First-principles data

compound  case  theory  remark  result
OH-terminated amorphous SiO2 (4.1 OH nm⁻²)  reaction O-H* + Hf(NMe2)4 → O-Hf(NMe2)3* + HNMe2 (Hf(NMe2)4 = tetrakis(dimethylamido)hafnium) at a full inhibitor layer of butyl(dimethylamino)dimethylsilane (bound by SiMe2(nBu)(NMe2) + H* → SiC6H15* + C2H7N; 2.1 per nm²), 1.45 nm² cell, gas at 10 Pa  transition-state theory on ωB97M-V//r²SCAN+rVV10  not checked against measurements; from a constrained structure, not a true saddle; one patch of a glass that a learned potential made; the slab has a lower form; the true top may be higher; with estimated vibrations  log10 of the net rate per site in s⁻¹ at 150 °C, for this reaction in the absence of competing ones -5.0; log10 of the net rate per site in s⁻¹ at 250 °C, for this reaction in the absence of competing ones -5.1; log10 of the net rate per site in s⁻¹ at 350 °C, for this reaction in the absence of competing ones -5.1
non-crystalline Si3N4 with 4.3 surface NH2 and 4.3 surface NH per square nanometer  reaction [C2H3O2]* + Ti(NMe2)4 → NMe2* + [C2H3O2]Ti(NMe2)3 (Ti(NMe2)4 = tetrakis(dimethylamido)titanium) at a full inhibitor layer of acetic acid (bound by AcOH + NH2* → C2H3O2* + NH3; 4.3 per nm²), 1.16 nm² cell, gas at 10 Pa  transition-state theory on r²SCAN+rVV10  not checked against measurements; its edge-sharing tetrahedra may be unusually reactive; one patch of a glass that a learned potential made; the slab has a lower form; with estimated vibrations  log10 of the net rate per site in s⁻¹ at 150 °C, for this reaction in the absence of competing ones -29.7; log10 of the net rate per site in s⁻¹ at 250 °C, for this reaction in the absence of competing ones -24.9; log10 of the net rate per site in s⁻¹ at 350 °C, for this reaction in the absence of competing ones -21.6
bare Ru(0001)  reaction [C6H15O3Si]* + Hf(NMe2)4 → NMe2* + [C6H15O3Si]Hf(NMe2)3* (Hf(NMe2)4 = tetrakis(dimethylamido)hafnium) at a full inhibitor layer of trimethoxy(propyl)silane (bound by Si(nPr)(OMe)3 → SiC6H15O3* + ½ H2; 1.9 per nm²), 1.57 nm² cell, gas at 10 Pa  transition-state theory on rev-vdW-DF2//r²SCAN+rVV10  not checked against measurements; an unconfirmed saddle; the product can fall back, so it assumes a further step that takes 1 s; with estimated vibrations  log10 of the net rate per site in s⁻¹ at 150 °C, for this reaction in the absence of competing ones -22.9; log10 of the net rate per site in s⁻¹ at 250 °C, for this reaction in the absence of competing ones -21.6; log10 of the net rate per site in s⁻¹ at 350 °C, for this reaction in the absence of competing ones -21.3
OH-terminated amorphous Al2O3 (7.2 OH nm⁻²)  reaction [C11H19O2]* + Mo(CO)6 → [C11H19O2]Mo(CO)5* + CO at a full inhibitor layer of 2,2,6,6-tetramethyl-3,5-heptanedione (enol) (bound by Hthd + OH* → C11H19O2* + H2O; 1.8 per nm²), less one molecule per cell,, 1.11 nm² cell, gas at 10 Pa  transition-state theory on r²SCAN+rVV10  not checked against measurements; one patch of a glass that a learned potential made; the slab has a lower form; with estimated vibrations  log10 of the net rate per site in s⁻¹ at 150 °C, for this reaction in the absence of competing ones -15.5; log10 of the net rate per site in s⁻¹ at 250 °C, for this reaction in the absence of competing ones -12.7; log10 of the net rate per site in s⁻¹ at 350 °C, for this reaction in the absence of competing ones -10.8
OH-terminated amorphous HfO2 (6.7 OH nm⁻²)  reaction O-H* + HfCp2Cl2 → O-Hf(C5H5)Cl2* + CpH (HfCp2Cl2 = dichlorobis(cyclopentadienyl)hafnium) at a full inhibitor layer of butanethiol (bound by BuSH + OH* → C4H9S* + H2O; 3.3 per nm²), less one molecule per cell,, 1.19 nm² cell, gas at 10 Pa  transition-state theory on ωB97M-V//r²SCAN+rVV10  not checked against measurements; from a constrained structure, not a true saddle; one patch of a glass that a learned potential made; with estimated vibrations  log10 of the net rate per site in s⁻¹ at 150 °C, for this reaction in the absence of competing ones -6.5; log10 of the net rate per site in s⁻¹ at 250 °C, for this reaction in the absence of competing ones -5.7; log10 of the net rate per site in s⁻¹ at 350 °C, for this reaction in the absence of competing ones -5.1
clean tungsten (110) surface  reaction C2H3O2* → C2H3O* + O* at a full inhibitor layer of acetic acid (bound by AcOH → C2H3O2* + ½ H2; 7.4 per nm²), 1.48 nm² cell  transition-state theory on rev-vdW-DF2//r²SCAN+rVV10  r2SCAN+rVV10 missed its lab check on layers' densities and losses; faster ways of decomposing weren't searched; the loss may only thin the layer; the product can fall back, so it assumes a further step that takes 1 s; the products may lie far above their lowest places  log10 of the net rate per site in s⁻¹ at 150 °C, for this reaction in the absence of competing ones -23.1; log10 of the net rate per site in s⁻¹ at 250 °C, for this reaction in the absence of competing ones -18.7; log10 of the net rate per site in s⁻¹ at 350 °C, for this reaction in the absence of competing ones -15.7; log10 of the net rate per site in s⁻¹ at 450 °C, for this reaction in the absence of competing ones -13.5